Calculated properties

1. rhombohedral SrCuAu2 in R-3m: r2SCAN plasma energy 4.87 eV, √⟨v_F²⟩ 9.17 ×10⁵ m/s, figure of merit ρ0λ 19.8 ×10⁻¹⁶ Ω m², minimum plasma energy ħω_p 2.78 eV, maximum plasma energy ħω_p 5.63 eV, resistivity × MFP along the best axis 15.5 ×10⁻¹⁶ Ω m²
2. cubic CaCu3Rh4O12 in Im-3: r2SCAN plasma energy 1.23 eV, √⟨v_F²⟩ 1.00 ×10⁵ m/s, figure of merit ρ0λ 35.5 ×10⁻¹⁶ Ω m², transport spin polarization -100 %